Calculated properties

Fm-3m gold (100) on top of C2/m bismuth diselenide (100)
functional: r2SCAN+rVV10
shortest distance across the interface: 2.57 Å

R-3c lanthanum aluminate (01-12) on top of Fm-3m magnesium selenide (100)
functional: r2SCAN+rVV10
shortest distance across the interface: 1.96 Å

Imma BaAg2 (011) on top of P-6m2 LiPd (10-10)
functional: r2SCAN+rVV10
shortest distance across the interface: 2.57 Å
work function of BaAg2 minus that of LiPd: -2.20 eV

P6/mmm aluminum diboride (0001) on top of F-43m aluminum phosphide (110)
functional: r2SCAN+rVV10
shortest distance across the interface: 2.00 Å
interface dipole potential step ΔV: 1.37 eV

Pm-3m LaZn (110) on top of Pca2_1 cobalt sulfarsenide (010)
functional: r2SCAN+rVV10
shortest distance across the interface: 2.39 Å
interface dipole potential step ΔV: -1.96 eV

Fm-3m silver (110) on top of Pnma antimony selenide (101), fit 4
functional: r2SCAN+rVV10
shortest distance across the interface: 2.58 Å
interface dipole potential step ΔV: -0.778 eV

Cmcm silver copper sulfide (010) on top of F-43m gallium arsenide (100)
functional: r2SCAN+rVV10
shortest distance across the interface: 2.32 Å
interface dipole potential step ΔV: -0.514 eV

Pnnm platinum digermanide (010) on top of Pnna tin tungstate (010)
functional: r2SCAN+rVV10
shortest distance across the interface: 1.89 Å
interface dipole potential step ΔV: 0.917 eV